crystal  case  functional  remark  result
elementary step cyclo[CH2CH2CH2CHCHCH]* → 1,3-CHD* + H* over Mo(321)  chd: 1,3-cyclohexadiene  r2SCAN+rVV10//rev-vdW-DF2  not checked against measurements  reaction energy (each species adsorbed separately) -0.61 eV
bare tungsten(110)  reaction AlMe2(OiPr) → AlC4H10O* + CH3* (AlMe2(OiPr) = isopropoxodimethylaluminium) at a full inhibitor layer of aniline (bound by aniline → C6H6N* + ½ H2; 2.0 per nm²), less one molecule per cell,, supercell area of 1.48 nm²  r2SCAN+rVV10  not checked against measurements  reaction energy (from the separated reactants to the adsorbed products) -3.16 eV
surface reaction Ta(NH)Cl4(a) → Ta(NH)Cl3(a) + Cl(a) on the N termination of ε-TaN(10-11)  -  optB88-vdW//rev-vdW-DF2  this method puts whole depositions too far uphill; a bond is so stretched that an adsorbate may be little more than its pieces  reaction energy (each species adsorbed separately) -1.27 eV
clean (111) surface of Rh  reaction SiH2Cl2 → SiH2Cl* + Cl* (dissociative adsorption), surface supercell of 0.99 nm²  rev-vdW-DF2//r2SCAN+rVV10  not checked against measurements; its electronic state is in doubt; other bonds change too; r2SCAN+rVV10's magnetism here may be an artefact  reaction energy (from the separated reactants to the product) -2.68 eV